According to our DFT code (r2SCAN), 10^20.6 cm⁻³ Ga-doped germanium grown at a temperature of 900 °C (remark: in holes, at the solubility limit) has a log10 of the doping limit in cm⁻³ of 20.94.
At the DFT code (r2SCAN) level, MoS2, doped with 10^19.78 cm⁻³ Nb, grown at 400 °C with anion share 0 (remark: in holes, at the solubility limit) shows a log10 of the doping limit in cm⁻³ of 18.61.
At the VASP (PBEsol) level, CuInSe₂–30% CuGaSe₂ solid solution with 10^17 cm⁻³ Zn doping, grown at 600 °C (Cu share 1, anion share 1) (remark: in holes, at the solubility limit) shows a log10 of the doping limit in cm⁻³ of 20.89.
At the VASP (PBEsol with hybrid band edges) level, silicon grown at 1200 °C under a hydrogen partial pressure of 10^−3 bar with indium and arsenic concentrations of 10^17.5 and 10^20 cm⁻³ respectively (remark: in holes, at the solubility limit) shows a log10 of the doping limit in cm⁻³ of 0.8359.